Computed values

When the reaction Si2H6* → 2 SiH3* on Co/Si-terminated CoSi(100) precovered with 2.6 acac per nm² (1.56 nm² cell, acac: acetylacetonate) is calculated with harmonic transition-state theory on optB88-vdW//rev-vdW-DF2 (remark: the same calculation in rev-vdW-DF2 missed its lab check on clean surfaces' barriers; the barrier may be too high, as the path starts above the reactants' lowest state), the log10 of the backward rate constant in s⁻¹ (300 °C, per site at unit coverages) is 2.9 and the log10 of the reaction probability per collision from the gas (300 °C, if the layer doesn't block it) is -10.3.

We ran CCSD(T)//ωB97X-D3(BJ) on the gas-phase dissociative electron attachment e⁻ + AsCl2(NEt2) → AsCl2⁻ + NEt2 (remark: not checked against measurements; a ground state's spin is unsure) and found that its thermochemical threshold energy at 0 K is 0.84 eV.

We ran ωB97M-V//ωB97X-D3(BJ) on the dissociation of Fe(CO)$_4$(N$_2$)⁺ into Fe(CO)$_3$(N$_2$) and CO⁺ in the gas phase (remark: not checked against measurements; the double hybrid and the other functionals disagree; far from the other functionals) and found that its dissociation energy at 0 K is 8.36 eV.

We ran DFT-PBEsol on Nb self-diffusion along the Σ3 (112)[1-10] symmetric tilt grain boundary in bcc Nb (remark: the same calculation in r2SCAN missed its lab check; may depend on the cell's width) and found that its migration barrier of the Nb self-interstitial (along [1-10]) is 1.05 eV.